Crystal & Symmetry & Case & Functional & Remark & a_iso(⁶⁷Zn) [MHz] & Axial component (A∥ − A_iso)/2 of the ⁶⁷Zn hyperfine tensor [MHz] \\
\hline
zinc oxide & - & As dopant on an O site (AsO), charge 0, spin 1/2, about Cs symmetry, nucleus: Zn with 3 O at 1.95 to 1.97 Å and 1 As at 2.33 Å, 2.33 Å from the atom with the most spin, mean of 2 alike & DD-PBE0 on HSE06 geometries & the isotropic part lacks core polarization & 13.4 & 4.72 \\
IGZO & P2/m & Ga self-interstitial (Ga_i), Ga and Zn ordered in rows, charge +2, spin 1/2, about Cs symmetry, nucleus: Zn with 5 O at 1.93 to 2.14 Å, 4.81 Å from the atom with the most spin, mean of 2 alike & HSE06 & this charge is never the stable one; the isotropic part lacks core polarization & 7.67 & 0.27 \\
silicon & - & In–Zn complex (InSi–ZnSi), charge 0, spin 1/2, about Cs symmetry, nucleus: Zn with 3 Si at 2.32 to 2.38 Å and 1 In at 2.89 Å, part of the defect, 2.38 Å from the atom with the most spin & PBEsol on HSE06 geometries & the cell is far too small for this state; the isotropic part lacks core polarization & -3.44 & 5.22 \\
bixbyite In2O3 & Ia-3 & Zn on In's site, charge +1, spin 1, on the In site with 6 O at a mean 2.19 Å, about C2 symmetry, nucleus: Zn with 4 O at 1.97 to 2.11 Å, part of the defect, 2.6 Å from the atom with the most spin & r2SCAN on HSE06 geometries & a lower, rearranged state exists; the isotropic part lacks core polarization & -21.6 & -1.18 \\